r²SCAN+U gives the (010) surface of Ba4Sr4PbFe4Hf2O16Br6 (space group Pmna) a specific surface energy of 0.06 J m-2.
r²SCAN predicts that a (10-1)-oriented monoclinic ReZr8 surface (space group C2/m, #12) has a specific surface energy of 1.64 J m-2.
r²SCAN gives a (101)-oriented monoclinic AgGeSbSe3 surface (space group P21/c, #14) (remark: perhaps lowered by a distortion) a specific surface energy of 0.17 J m-2.
r²SCAN+rVV10 gives a (010)-oriented monoclinic lead fluorosilicate surface (space group P2/c, #13) a specific surface energy of 0.49 J m-2.
r²SCAN predicts that a (111)-oriented orthorhombic WTiB2 surface (space group Amm2, #38) has a specific surface energy of 3.30 J m-2.
r²SCAN predicts that a (001)-oriented monoclinic TaTlO3 surface (space group C2/m, #12) has a specific surface energy of 0.25 J m-2.
r²SCAN predicts that the (01-12) surface of Sr2SF2 (space group P-3m1) has a specific surface energy of 0.54 J m-2.
r²SCAN+rVV10 predicts that a (100)-oriented orthorhombic SnHgSe3 surface (space group C222, #21) has a specific surface energy of 0.24 J m-2.